{"compound": "purple plague (AuAl2)", "space_group": "Fm-3m", "system": "Ga(Al) center, substituted fraction x = 1/16", "method": "TM", "mean density of states in a window of roughly ±0.4 eV centred on EF [states/eV per atom]": 0.292}
{"compound": "WY3O7", "space_group": "C2221", "system": "V(W) (q = 0) center, 44-atom supercell", "method": "DFT-HSE06", "mean density of states in a window of roughly ±0.4 eV centred on EF [states/eV per atom]": 0.161}
{"compound": "B2 RuAl", "space_group": "Pm-3m", "system": "Mg substituting for Al, 1 in 16", "method": "DFT-r2SCAN", "mean density of states in a window of roughly ±0.4 eV centred on EF [states/eV per atom]": 0.777}
{"compound": "Zr3HfS6", "space_group": "C2/m", "system": "Se(S) center (site 2 of 2), substituted fraction x = 1/18", "method": "HISS", "remark": "doubtful: the cells may differ in a second way, such as a distortion that only some of them made, so their differences needn't come from the stated change", "mean density of states in a window of roughly ±0.4 eV centred on EF [states/eV per atom]": 0.257}
{"compound": "cubic OsBaO3", "system": "Ru(Os) center, substituted fraction x = 1/7", "method": "r2SCAN+D3(BJ)", "mean density of states in a window of roughly ±0.4 eV centred on EF [states/eV per atom]": 0.331, "degree of spin polarisation around EF [%]": -27.32, "net spin magnetisation per cell [μ_B]": 13.03, "largest local magnetic moment (spin contribution) [μ_B]": 1.070}
{"compound": "Pd9Au2Ag", "space_group": "P4/mmm", "system": "In substituting for Au, 12.5% In", "method": "DFT-PBEsol", "mean density of states in a window of roughly ±0.4 eV centred on EF [states/eV per atom]": 1.153}
{"compound": "Bi2InAu3", "space_group": "C2/m", "method": "DFT-PBEsol", "remark": "doubtful", "mean density of states in a window of roughly ±0.4 eV centred on EF [states/eV per atom]": 0.323}
{"compound": "TiHfN2", "space_group": "I41/amd", "method": "OFR2", "mean density of states in a window of roughly ±0.4 eV centred on EF [states/eV per atom]": 0.402}
{"compound": "Mo5W4Nb", "space_group": "P4/mmm", "system": "Mo(Nb) (q = 0) center, 40-atom supercell", "method": "DFT-PBEsol", "mean density of states in a window of roughly ±0.4 eV centred on EF [states/eV per atom]": 0.537}
{"compound": "CrTi3N4", "space_group": "Cmmm", "method": "MS0", "mean density of states in a window of roughly ±0.4 eV centred on EF [states/eV per atom]": 0.407, "degree of spin polarisation around EF [%]": -8.97, "largest local magnetic moment (spin contribution) [μ_B]": 2.421}
{"compound": "TiAl (titanium aluminide)", "space_group": "P3m1", "system": "Hf(Ti) center (site 1 of 5), substituted fraction x = 1/20", "method": "DFT-HSE06", "mean density of states in a window of roughly ±0.4 eV centred on EF [states/eV per atom]": 0.605}
{"compound": "Sn2Pt4LaCa", "space_group": "P-6m2", "method": "r2SCAN+D3(BJ)-ATM", "mean density of states in a window of roughly ±0.4 eV centred on EF [states/eV per atom]": 0.472}
{"compound": "Mo2STe3", "space_group": "Pm", "method": "revTPSS", "mean density of states in a window of roughly ±0.4 eV centred on EF [states/eV per atom]": 0.349}
{"compound": "AlB2-type hafnium diboride", "space_group": "P6/mmm", "system": "Al(Hf) center, 25% Al doping", "method": "HSE03", "mean density of states in a window of roughly ±0.4 eV centred on EF [states/eV per atom]": 0.101}
{"compound": "VAgAl2", "space_group": "P4/mmm", "system": "neutral Ag-on-V antisite, 32-atom cell", "method": "DFT-HSE06", "mean density of states in a window of roughly ±0.4 eV centred on EF [states/eV per atom]": 0.278}
{"compound": "Ni3InSnSe2", "space_group": "R-3m", "method": "HSEsol", "mean density of states in a window of roughly ±0.4 eV centred on EF [states/eV per atom]": 0.306}